Relaxed structures from a DFT study of interstitial H near the interface of orthorhombic HfO2(100) on amorphous Al2O3

They can include metastable forms and reference structures, such as a clean host or a free molecule. Learned potentials proposed many of the starting structures, and made any amorphous part.

A periodic cell (Al108HHf100O362, net moment 1 μB), relaxed in HSE06:
571
Lattice="11.312 11.2991 0 -11.2096 11.2991 0 0 0 24.4026" pbc="T T T"
O -4.123 15.254 0.046
O 7.137 15.251 0.038
O -7.654 8.154 0.111
O 3.605 8.151 0.105
O -3.779 8.677 0.111
O 7.48 8.676 0.118
O -6.775 10.739 0.09
O 4.486 10.738 0.088
O -5.029 12.892 0.093
O 6.23 12.892 0.091
O 1.376 3.402 0.156
O -2.676 6.1 0.158
O 1.435 14.701 0.164
O -6.534 15.775 0.232
O 4.727 15.777 0.234
O -2.621 17.4 0.169
O -1.221 10.053 0.364
O 10.042 10.052 0.375
O -0.176 6.465 0.522
O -9.449 10.962 0.531
O 1.81 10.96 0.52
O -2.269 13.486 0.485
O 9.008 13.486 0.503
O -0.122 17.764 0.532
Hf -4.867 11.066 0.936
Hf 6.396 11.064 0.936
Hf 4.129 6.369 1.048
Hf -2.436 4.242 1.135
Hf -9.315 12.962 1.12
Hf 1.949 12.957 1.12
Hf -2.385 15.543 1.14
Hf 4.181 17.67 1.052
Hf -0.208 8.333 1.207
Hf -0.157 19.632 1.218
Hf 1.062 5.067 1.409
Hf 1.115 16.366 1.416
Hf -3.74 7.198 1.496
Hf -8.022 9.699 1.458
Hf 3.241 9.697 1.451
Hf -1.376 11.926 1.541
Hf 9.887 11.923 1.549
Hf -5.692 14.33 1.458
Hf 5.568 14.331 1.458
Hf -3.69 18.497 1.503
O -7.451 13.106 1.817
O 3.812 13.107 1.816
O -3.12 10.907 1.963
O 8.14 10.907 1.97
O -0.666 4.036 2.077
O 1.534 8.559 2.061
O -0.614 15.332 2.075
O 1.585 19.86 2.074
O -5.36 6.163 2.225
O 5.9 6.164 2.229
O -1.838 7.909 2.402
O 5.083 10.18 2.449
O -1.786 19.207 2.414
O 0.427 1.15 2.486
O 2.796 5.631 2.51
O -6.179 10.183 2.455
O 0.476 12.453 2.481
O 2.847 16.934 2.518
O -3.919 14.709 2.552
O 7.341 14.707 2.55
O -7.41 7.97 2.717
O 3.853 7.968 2.709
O -5.167 12.509 2.681
O 6.092 12.508 2.683
O 1.625 3.387 2.759
O -2.926 5.651 2.775
O -0.717 10.238 2.824
O 1.675 14.69 2.768
O -2.875 16.952 2.787
O -0.664 21.534 2.84
O 0.394 6.36 3.115
O -4.174 8.515 3.11
O 7.089 8.513 3.119
O -8.607 10.882 3.136
O 2.652 10.889 3.122
O 0.445 17.659 3.129
O -1.841 13.06 3.214
O 9.422 13.056 3.224
O -6.332 15.23 3.224
O 4.926 15.231 3.223
Hf -2.484 9.627 3.679
Hf 8.78 9.624 3.691
Hf -6.876 11.934 3.705
Hf 4.381 11.935 3.701
Hf -0.154 2.883 3.761
Hf -4.687 5.109 3.842
Hf 2.109 7.4 3.763
Hf -0.106 14.188 3.762
Hf -4.636 16.41 3.847
Hf 2.162 18.699 3.773
Hf 3.06 4.066 4.099
Hf -1.414 6.338 4.064
Hf -5.949 8.616 4.079
Hf 5.309 8.614 4.075
Hf -10.452 10.852 4.098
Hf 0.804 10.858 4.083
Hf -3.682 13.134 4.069
Hf 7.578 13.128 4.07
Hf 3.112 15.371 4.105
Hf -1.366 17.645 4.078
O 0.942 8.821 4.636
O -3.57 11.065 4.622
O 7.69 11.059 4.63
O -8.044 13.305 4.625
O 3.218 13.31 4.621
O -1.299 4.31 4.664
O -5.833 6.577 4.698
O 5.431 6.577 4.702
O -1.252 15.613 4.666
O 0.994 20.114 4.655
O 0.149 1.289 5.118
O 2.404 5.811 5.108
O -2.084 8.082 5.067
O -6.586 10.362 5.103
O 4.673 10.359 5.09
O 0.198 12.593 5.11
O 2.457 17.116 5.12
O -2.031 19.386 5.084
O -4.303 14.835 5.176
O 6.957 14.83 5.174
O 3.533 8.089 5.336
O -5.434 12.598 5.343
O 5.826 12.593 5.349
O 1.302 3.533 5.374
O -3.204 5.809 5.354
O -7.719 8.093 5.357
O -0.942 10.34 5.388
O 10.325 10.335 5.408
O 1.35 14.842 5.382
O -3.154 17.117 5.377
O -0.197 6.551 5.808
O -4.68 8.825 5.807
O 6.572 8.821 5.823
O -9.188 11.049 5.839
O 2.069 11.059 5.82
O -2.421 13.329 5.825
O 8.836 13.318 5.83
O -6.9 15.579 5.841
O 4.362 15.581 5.846
O -0.148 17.851 5.825
Hf -2.562 4.067 6.39
Hf 4.193 6.336 6.377
Hf -0.316 8.605 6.363
Hf -4.783 10.86 6.365
Hf 6.474 10.857 6.371
Hf -9.272 13.082 6.385
Hf 1.988 13.087 6.378
Hf -2.507 15.371 6.397
Hf 4.255 17.639 6.387
Hf -0.257 19.899 6.381
Hf 0.942 5.11 6.704
Hf -3.537 7.389 6.701
Hf -8.017 9.656 6.73
Hf 3.228 9.658 6.701
Hf -1.276 11.912 6.705
Hf 9.985 11.912 6.711
Hf -5.745 14.16 6.732
Hf 5.514 14.157 6.735
Hf 1.003 16.422 6.717
Hf -3.503 18.692 6.731
O -5.216 6.228 7.25
O -0.738 3.934 7.282
O 6.034 6.235 7.268
O 1.505 8.547 7.266
O -2.989 10.776 7.297
O 8.274 10.767 7.306
O -7.45 12.998 7.293
O 3.809 13 7.286
O -0.684 15.266 7.298
O 1.571 19.841 7.291
O 0.46 1.109 7.722
O 2.713 5.638 7.687
O -1.768 7.926 7.742
O 5.01 10.173 7.75
O 0.511 12.417 7.713
O 2.776 16.947 7.702
O -6.222 10.168 7.778
O -3.975 14.707 7.754
O 7.289 14.693 7.754
O -1.729 19.228 7.762
O 3.864 7.907 7.926
O 1.604 3.367 8.022
O -2.85 5.642 7.958
O -7.374 7.918 7.97
O -0.66 10.172 7.979
O -5.091 12.442 8.002
O 6.169 12.43 8.018
O 1.657 14.674 8.021
O -2.808 16.948 7.987
O -0.594 21.453 7.995
O 0.356 6.218 8.433
O -4.106 8.473 8.452
O 7.131 8.488 8.513
O 2.687 10.746 8.476
O -8.569 10.751 8.498
O -1.837 13.048 8.473
O 9.42 13.029 8.487
O -6.319 15.261 8.483
O 4.941 15.257 8.483
O 0.433 17.561 8.454
Hf -0.197 2.843 9.019
Hf -4.664 5.127 8.99
Hf 2.065 7.337 8.953
Hf -2.431 9.67 9.044
Hf 8.83 9.67 9.043
Hf -6.836 11.87 9.024
Hf 4.415 11.859 9.015
Hf -0.136 14.134 9.019
Hf -4.617 16.42 9.005
Hf 2.168 18.654 8.978
Hf -1.431 6.359 9.338
Hf 5.266 8.524 9.341
Hf -10.435 10.766 9.285
Hf 0.825 10.754 9.279
Hf 3.134 15.291 9.348
Hf -1.367 17.653 9.347
Hf 3.084 3.988 9.354
Hf -5.891 8.542 9.385
Hf -3.64 13.122 9.397
Hf 7.621 13.127 9.41
O -5.917 6.501 9.814
O 5.333 6.513 9.818
O 0.835 8.748 9.845
O -8.026 13.249 9.92
O 3.243 13.25 9.909
O 0.978 20.053 9.909
O -1.261 4.32 9.963
O -3.583 11.102 9.951
O 7.675 11.079 9.984
O -1.173 15.624 9.979
O 2.402 5.69 10.221
O 2.472 17.019 10.226
O 0.182 1.188 10.287
O 0.244 12.484 10.284
O -4.228 14.857 10.341
O 7.027 14.871 10.34
O -2.015 8.088 10.396
O -1.971 19.386 10.424
O -3.242 5.853 10.516
O 3.288 8.024 10.516
O -6.541 10.306 10.487
O 4.764 10.304 10.474
O -7.757 8.038 10.629
O -1.003 10.388 10.595
O 10.269 10.379 10.6
O -3.169 17.119 10.55
O 1.292 3.45 10.688
O -5.498 12.632 10.678
O 5.766 12.649 10.702
O 1.366 14.749 10.688
O -4.546 8.849 11.008
O 6.748 8.826 11.133
O 2.112 10.861 11.131
O -2.362 13.303 11.146
O -0.2 6.575 11.165
O -9.176 10.879 11.176
O 8.872 13.301 11.163
O 4.377 15.543 11.204
O -6.855 15.561 11.208
O -0.165 17.876 11.189
Hf 1.936 12.822 11.483
Hf -9.344 12.857 11.492
Hf -2.661 4.142 11.627
Hf 4.098 6.342 11.558
H 5.909 8.471 11.555
Hf -0.241 8.702 11.614
Hf -2.594 15.385 11.627
Hf 4.129 17.573 11.598
Hf -0.189 20.011 11.626
Hf -4.772 10.82 11.676
Hf 6.5 10.91 11.721
Hf 0.833 5.043 11.866
Hf -3.424 7.385 11.935
Hf 0.862 16.32 11.868
Hf 3.445 9.456 12.049
Hf -3.256 18.582 12.02
Hf -7.883 9.516 12.091
Hf -1.223 11.892 12.143
Hf 10.025 11.91 12.15
Hf -5.888 14.055 12.176
Hf 5.369 14.075 12.189
O -5.383 6.776 12.333
O 5.966 6.743 12.358
O -0.841 4.092 12.611
O -0.78 15.361 12.62
O 2.392 5.907 12.7
O -2.863 10.628 12.667
O 8.392 10.638 12.693
O -7.807 13.267 12.71
O 3.462 13.263 12.715
O 2.41 17.202 12.711
O 1.498 8.48 12.752
O 1.543 19.8 12.766
O 0.4 1.621 12.908
O 0.471 12.909 12.903
O -4.112 14.685 12.948
O 7.137 14.718 12.945
O -2.942 5.689 13.068
O -1.621 8.056 13.086
O -0.179 10.301 13.065
O -2.828 16.931 13.13
O -1.533 19.346 13.13
O -0.155 21.603 13.088
O -6.072 9.79 13.164
O 5.268 9.842 13.18
O -5.104 12.231 13.17
O 6.19 12.29 13.2
O -7.458 7.693 13.393
O 3.851 7.685 13.368
O -3.901 8.208 13.812
O 2.896 10.382 13.836
O -1.868 1.954 13.878
Al -0.331 2.966 13.909
O 1.375 3.859 13.866
Al -5.654 7.749 13.874
Al 5.65 7.684 13.914
O 7.4 8.171 13.86
O -8.41 10.412 13.873
O -1.803 13.238 13.881
Al -0.261 14.239 13.922
O 1.426 15.155 13.873
Al 2.116 7.135 14.003
Al -2.617 9.466 14.041
Al 2.155 18.432 14.023
Al 8.651 9.47 14.067
Al 1.225 9.871 14.134
Al -8.323 14.172 14.146
Al 2.935 14.168 14.147
O -6.788 15.045 14.114
O 4.459 15.067 14.104
Al 1.237 21.181 14.17
Al -3.305 14.003 14.34
Al 7.933 14.009 14.33
O 0.327 6.34 14.42
O 0.378 17.634 14.452
Al -3.595 5.715 14.706
Al -1.113 7.321 14.689
Al -1.042 18.627 14.747
O -5.347 6.049 14.78
O 5.935 6.014 14.802
Al -4.835 11.63 14.793
Al 6.435 11.63 14.811
Al -3.516 16.988 14.761
Al -7.061 9.919 14.971
Al 4.224 9.915 14.96
Al 4.468 5.11 15.182
O 1.602 8.388 15.248
O -3.508 10.508 15.223
O 7.761 10.511 15.248
Al 4.517 16.432 15.179
O 2.768 5.785 15.323
O 2.812 17.089 15.333
O 1.626 19.695 15.267
O -3.194 4.12 15.391
Al 0.981 4.94 15.366
O -1.258 9.012 15.354
O -3.121 15.393 15.428
Al 1.033 16.226 15.381
O -1.206 20.322 15.393
O -6.021 8.487 15.463
O 5.251 8.469 15.465
O -4.236 13.1 15.471
O 7.027 13.107 15.486
O -8.872 13.404 15.526
O 2.378 13.401 15.527
O -0.484 3.85 15.552
O -10.491 10.947 15.61
O 0.788 10.932 15.583
O -0.421 15.122 15.57
O -2.358 6.567 15.701
O -2.291 17.863 15.74
O -6.212 11.288 15.771
O 5.058 11.287 15.78
O -8.037 9.918 16.494
Al -0.277 9.923 16.534
O 3.238 9.911 16.482
Al -9.546 12.202 16.485
Al 1.699 12.194 16.482
Al -1.914 3.978 16.624
Al -0.228 21.235 16.573
Al -1.839 15.24 16.662
O 4.43 4.85 16.936
Al 2.218 8.611 16.906
Al -3.079 10.258 16.915
Al 8.184 10.263 16.943
O 4.483 16.153 16.931
Al 2.262 19.913 16.922
Al -5.171 8.111 16.967
Al 6.1 8.107 16.979
O 1.165 5.219 17.19
Al -3.903 13.277 17.161
Al 7.358 13.286 17.174
O 1.217 16.514 17.203
O -2.207 2.324 17.256
O -3.436 8.588 17.286
O 7.832 8.59 17.309
O -2.156 13.592 17.288
Al 2.917 5.642 17.45
O -4.637 6.431 17.406
O -1.48 10.838 17.404
O 9.782 10.862 17.436
O -4.575 17.722 17.413
Al -6.923 10.967 17.459
Al 4.333 10.965 17.457
Al 2.97 16.944 17.453
Al -2.731 6.856 17.626
O 0.478 1.389 17.728
O 3.095 7.36 17.739
O -3.948 11.583 17.717
O 7.329 11.596 17.742
O 0.509 12.661 17.732
Al -2.671 18.15 17.654
O 3.149 18.663 17.741
O 0.728 9.14 17.768
O 2.84 11.948 17.826
O -8.414 11.953 17.833
O 0.781 20.448 17.793
O -5.931 9.39 17.893
O 5.332 9.386 17.893
O -4.783 14.496 17.899
O 6.476 14.503 17.911
Al -5.291 16.13 17.898
Al 5.97 16.139 17.894
O -2.297 5.062 17.961
O -2.218 16.352 17.981
Al -1.182 1.203 18.186
O -0.972 7.139 18.224
Al -1.15 12.449 18.238
O -0.914 18.445 18.241
Al 0.214 5.84 18.562
Al 0.271 17.143 18.573
O -6.172 11.579 18.996
O 5.086 11.573 18.994
Al -9.567 12.394 19.147
Al 1.692 12.397 19.14
O 3.096 5.336 19.273
Al 0.044 8.322 19.265
O 3.156 16.642 19.275
Al 0.102 19.623 19.288
Al -4.334 11.411 19.431
O 1.211 6.987 19.458
Al 6.923 11.405 19.453
O 1.273 18.291 19.463
Al -6.274 9.221 19.583
Al 4.98 9.213 19.58
O 1.664 2.846 19.723
O -3.308 6.79 19.705
Al 3.048 7.23 19.727
O 1.724 14.151 19.715
O -5.382 16.229 19.66
O 5.879 16.238 19.657
O -3.253 18.086 19.708
Al 3.107 18.534 19.733
O -1.116 2.103 19.753
O -0.453 4.73 19.754
O -6.284 7.48 19.846
O 4.974 7.471 19.842
O -8.05 9.189 19.817
O 3.205 9.182 19.811
O -1.044 13.429 19.766
O -0.386 16.047 19.782
Al -2.259 5.132 19.936
O 0.53 11.152 19.944
O -2.436 11.495 19.94
O -10.732 11.152 19.952
O 8.773 11.47 20.029
Al -2.195 16.432 19.95
O -1.473 8.877 20.114
O -1.416 20.177 20.129
Al 3.04 3.879 20.221
Al 3.095 15.184 20.22
O -3.176 3.693 20.3
Al 6.28 6.447 20.326
Al -4.98 6.453 20.326
O -4.844 9.988 20.337
O 6.4 9.976 20.342
O -4.421 12.92 20.349
O -6.778 14.128 20.306
O 4.48 14.131 20.3
O -3.124 15.002 20.305
Al 0.074 3.196 20.39
Al -6.784 12.379 20.426
Al 4.48 12.381 20.424
O 6.816 12.925 20.354
Al 0.145 14.509 20.401
Al 6.294 14.675 20.441
O -8.465 11.862 20.497
O 2.796 11.863 20.491
Al -4.961 14.67 20.454
Al -1.038 10.554 20.637
Al 10.211 10.563 20.648
Al -2.637 13.285 20.615
Al 8.606 13.268 20.625
Al -9.212 10.218 20.729
Al 2.049 10.218 20.721
O 0.814 8.925 20.95
O 0.875 20.219 20.962
Al -2.391 7.677 21.124
Al -2.34 18.979 21.132
O -1.979 5.979 21.553
O -1.93 17.282 21.566
O 3.021 7.159 21.782
O 3.079 18.46 21.787
O 2.506 4.287 21.915
O -6.228 11.609 21.948
O 5.033 11.608 21.948
O 2.563 15.592 21.915
O -3.547 8.696 22.026
O 7.713 8.694 22.033
O 0.204 2.757 22.099
O -4.871 6.249 22.063
Al -4.957 10.272 22.087
Al 6.302 10.266 22.09
O 0.272 14.065 22.108
O -4.823 17.544 22.063
O -5.012 14.81 22.268
O 6.234 14.821 22.259
O 0.465 6.336 22.429
Al 0.275 8.091 22.386
O -8.496 10.079 22.407
O 2.765 10.077 22.399
O 10.264 10.547 22.399
O -1.008 10.553 22.386
O -2.503 13.361 22.385
O 8.743 13.365 22.395
O 0.518 17.641 22.438
Al 0.325 19.396 22.399
O -5.987 8.877 22.533
O 5.272 8.871 22.538
Al 2.124 5.89 22.628
Al 2.177 17.195 22.632
Al -7.684 8.535 22.788
Al 3.574 8.531 22.783
Al 1.777 2.981 22.893
O -1.433 7.974 22.881
Al 1.843 14.287 22.901
O -1.382 19.274 22.896
Al -4.701 7.766 23.097
Al 6.559 7.762 23.1
Al 3.682 11.45 23.093
Al -7.578 11.452 23.096
Al -1.244 5.995 23.28
Al -1.19 17.297 23.29
Al -1.122 2.474 23.408
Al -2.452 9.562 23.383
Al 8.81 9.562 23.391
O -3.86 10.85 23.378
O 7.399 10.845 23.382
O -8.49 12.909 23.393
O 2.777 12.91 23.395
Al -3.95 13.786 23.373
Al -1.062 13.778 23.401
Al 7.283 13.793 23.355
Al -5.186 16.268 23.388
Al 6.073 16.275 23.387
O -1.261 4.224 23.772
O 0.812 8.916 23.811
Al 0.256 10.658 23.787
O -1.209 15.524 23.775
O 0.867 20.214 23.826
Al 0.312 21.956 23.797
O -0.149 1.111 24.217
O -0.101 12.411 24.214
O -5.374 6.671 24.315
O 5.891 6.666 24.318
O 2.42 5.822 24.353
O 2.472 17.122 24.358
